According to r2SCAN, GeSi3 (#42) (-1% [100] uniaxial strain) has a maximum first-shell Ge–neighbour separation r_max of 2.428 Å and an average strain perpendicular to the loading direction of 0.215 %.